crystal; symmetry; system; method; remark; result
rock-salt GaAs; Fm-3m, cubic; at the lattice parameters of GaP; r2SCAN meta-GGA; -; "density of states within about 0.2 eV of the Fermi energy 0.465 states/eV per atom; Fermi-surface average of v_F 9.762 10⁵ m/s"
Ti4CoCu; P4/mmm, tetragonal; under biaxial strain of -0.5% in the (110) plane; EAM (force field); doubtful: it relaxed to a cell whose proportions differ from the given one's by over 8%; "strain-induced change in total energy 0.526 meV atom⁻¹; ⟨σ_∥⟩ (tension positive) -1.095 GPa"